DFT results

Ca(IO3)2 (P21)
functional: at 0 K, r2SCAN
remark: relaxed again to a b axis 12% shorter than its try's
max. clamped EO coefficient rij: 7.77 pm/V
largest n³r at constant strain: 43.2 pm/V
maximum clamped EO figure of merit n³r/εr (εr in the field direction): 6.92 pm/V

rubidium tetrafluoroaluminate (Ima2)
functional: at 0 K, r2SCAN
max. clamped EO coefficient rij: 1.41 pm/V
clamped Pockels figure of merit n³r maximised over direction: 3.8 pm/V
maximum clamped EO figure of merit n³r/εr (εr in the field direction): 0.61 pm/V

Cd3O(OH)4 (P-3m1)
functional: at 0 K, the Pockels tensor
max. clamped EO coefficient rij: 0.00 pm/V
maximum clamped electro-optic figure of merit n³r/ε (ε along the field): 0.00 pm/V
largest n³r at constant strain: 0.00 pm/V

Pb2(BO3)I (P321)
functional: at 0 K, r2SCAN+rVV10
max. clamped EO coefficient rij: 2.54 pm/V
largest n³r at constant strain: 23.1 pm/V
maximum clamped electro-optic figure of merit n³r/ε (ε along the field): 2.33 pm/V

BiPbO2Cl (I4mm)
functional: at 0 K, r2SCAN+rVV10
max. clamped EO coefficient rij: 4.22 pm/V
largest n³r at constant strain: 52.5 pm/V
maximum clamped electro-optic figure of merit n³r/ε (ε along the field): 2.06 pm/V

Zr2LaKO6 (Cm)
functional: at 0 K, r2SCAN
max. clamped EO coefficient rij: 10.59 pm/V
clamped Pockels figure of merit n³r maximised over direction: 99.8 pm/V
maximum clamped EO figure of merit n³r/εr (εr in the field direction): 3.69 pm/V

Ag2HgI2Br2 (C2)
functional: at 0 K, r2SCAN
max. clamped EO coefficient rij: 16.41 pm/V
clamped Pockels figure of merit n³r maximised over direction: 153.0 pm/V
maximum clamped EO figure of merit n³r/εr (εr in the field direction): 17.21 pm/V

RbHgCO3F (P-6)
functional: at 0 K, r2SCAN
max. clamped EO coefficient rij: 6.28 pm/V
clamped Pockels figure of merit n³r maximised over direction: 34.2 pm/V
maximum clamped EO figure of merit n³r/εr (εr in the field direction): 3.54 pm/V

MoRbO3F (Cm)
functional: at 0 K, r2SCAN
max. clamped EO coefficient rij: 26.58 pm/V
clamped Pockels figure of merit n³r maximised over direction: 192.4 pm/V
maximum clamped EO figure of merit n³r/εr (εr in the field direction): 16.47 pm/V

kalsilite (KAlSiO4) (P63)
functional: at 0 K, r2SCAN
max. clamped EO coefficient rij: 0.88 pm/V
maximum clamped EO figure of merit n³r/εr (εr in the field direction): 0.49 pm/V
clamped Pockels figure of merit n³r maximised over direction: 3.2 pm/V

YBiAl2Se6 (Pm)
functional: at 0 K, r2SCAN+rVV10
max. clamped EO coefficient rij: 5.97 pm/V
clamped Pockels figure of merit n³r maximised over direction: 100.4 pm/V
maximum clamped EO figure of merit n³r/εr (εr in the field direction): 5.97 pm/V

SrSnGeSe4 (Cc)
functional: at 0 K, r2SCAN+rVV10
max. clamped EO coefficient rij: 12.34 pm/V
clamped Pockels figure of merit n³r maximised over direction: 295.3 pm/V
maximum clamped EO figure of merit n³r/εr (εr in the field direction): 14.69 pm/V

CdIn2Se4 (P-42m)
functional: at 0 K, r2SCAN+rVV10
max. clamped EO coefficient rij: 4.73 pm/V
clamped Pockels figure of merit n³r maximised over direction: 82.1 pm/V
maximum clamped EO figure of merit n³r/εr (εr in the field direction): 7.99 pm/V

In2ZnI4 (P21)
functional: at 0 K, r2SCAN
max. clamped EO coefficient rij: 13.94 pm/V
clamped Pockels figure of merit n³r maximised over direction: 173.2 pm/V
maximum clamped EO figure of merit n³r/εr (εr in the field direction): 7.55 pm/V

AlTeI (P63mc)
functional: at 0 K, r2SCAN+rVV10
max. clamped EO coefficient rij: 2.45 pm/V
largest n³r at constant strain: 28.8 pm/V
maximum clamped electro-optic figure of merit n³r/ε (ε along the field): 3.79 pm/V

GaInCdTe4 (I-4)
functional: at 0 K, r2SCAN+rVV10
max. clamped EO coefficient rij: 6.75 pm/V
clamped Pockels figure of merit n³r maximised over direction: 164.0 pm/V
maximum clamped EO figure of merit n³r/εr (εr in the field direction): 14.56 pm/V

AgCaCl3 (R3c)
functional: at 0 K, r2SCAN+rVV10
max. clamped EO coefficient rij: 2.87 pm/V
largest n³r at constant strain: 16.1 pm/V
maximum clamped electro-optic figure of merit n³r/ε (ε along the field): 1.94 pm/V

Nb3LiK4O10 (P63mc)
functional: at 0 K, r2SCAN
max. clamped EO coefficient rij: 6.67 pm/V
largest n³r at constant strain: 34.0 pm/V
maximum clamped electro-optic figure of merit n³r/ε (ε along the field): 4.27 pm/V

CsLiHgS2 (I-4m2)
functional: at 0 K, r2SCAN+rVV10
max. clamped EO coefficient rij: 5.68 pm/V
largest n³r at constant strain: 62.3 pm/V
maximum clamped electro-optic figure of merit n³r/ε (ε along the field): 5.37 pm/V